Calculated properties

With r2SCAN with HSE06 band edges, we obtain for the V_O defect in C3O9Y2 (space group I2_13, No. 199) (on the 12b lattice site at 0.48, 0, 0.25) a double acceptor level (-/2-) above Ev of 6.99 eV and a double acceptor level (-/2-) below Ec of 0.74 eV.
Calculations on the Mn_Ca defect in Ca2P2Sr (space group P-3m1, No. 164) with HSE06 yield a donor level (+/0) above Ev of 0.13 eV and a donor level (+/0) below Ec of 2.19 eV.
With HSE06, we obtain for the N_O defect in LiCl·H2O (space group Cmcm, No. 63) a transition level (3+/+) above Ev of 0.35 eV, a transition level (3+/+) below Ec of 6.59 eV, a donor level (+/0) above Ev of 2.46 eV, a donor level (+/0) below Ec of 4.48 eV, an acceptor level (0/-) above Ev of 3.23 eV and an acceptor level (0/-) below Ec of 3.71 eV.
Calculations on the Al_Zn defect in AsP3Si2Zn2 (space group C2, No. 5) with HSE06 yield a donor level (+/0) above Ev of 1.86 eV and a donor level (+/0) below Ec of 0.04 eV.
Calculations on a vacancy of Zr next to interstitial H in monoclinic ZrO2 (space group P21/c) with PBE0 (remark: the host may rearrange around v_Zr–H_i(+1); the host may rearrange around v_Zr–H_i(0)) yield a donor level (+/0) above Ev of 1.86 eV.
With HSE06, we obtain for the O_i defect in Ba3O7Ti2 (space group Fmm2, No. 42) a donor level (+/0) above Ev of 0.85 eV, a donor level (+/0) below Ec of 3.02 eV, a transition level (0/2-) above Ev of 2.42 eV and a transition level (0/2-) below Ec of 1.45 eV.
With HSE06, we obtain for the N_O defect in alpha-PbO2-type O2Sn (space group Pbcn, No. 60) a triple donor level (3+/2+) above Ev of 0.79 eV, a triple donor level (3+/2+) below Ec of 2.34 eV, an acceptor level (0/-) above Ev of 2.84 eV and an acceptor level (0/-) below Ec of 0.29 eV.
Calculations on the H_i-F_O associate in α-BeO with PBE0 yield a transition level (2+/0) above Ev of 4.74 eV and a transition level (0/2-) above Ev of 8.92 eV.
Calculations on the V_Se defect in Mo2S3Se (space group P3m1, No. 156) with HSE06 yield an acceptor level (0/-) above Ev of 1.04 eV and an acceptor level (0/-) below Ec of 0.13 eV.
With r2SCAN+rVV10 with HSE06 band edges, we obtain for the Pb_Bi defect in BiHO6Se2 (space group Cc, No. 9) an acceptor level (0/-) above Ev of 1.25 eV and an acceptor level (0/-) below Ec of 3.63 eV.
With r2SCAN with HSE06 band edges, we obtain for N on O's site in BaTi5O11 (space group P21/c) (site 4e at 0.48 0.24 0.24) (remark: further charges may be stable) a triple donor level (3+/2+) above Ev of 1.89 eV, a triple donor level (3+/2+) below Ec of 2.40 eV, a double donor level (2+/+) above Ev of 1.95 eV, a double donor level (2+/+) below Ec of 2.34 eV, a transition level (+/-) above Ev of 2.06 eV and a transition level (+/-) below Ec of 2.22 eV.
With r2SCAN+rVV10 with HSE06 band edges, we obtain for the V_Se defect in GaLa3Se7Zn (space group P6_3, No. 173) (Wyckoff position 6c at (0.09, 0.57, 0.73)) (remark: further charges may be stable) a transition level (2+/0) above Ev of 0.91 eV and a transition level (2+/0) below Ec of 1.54 eV.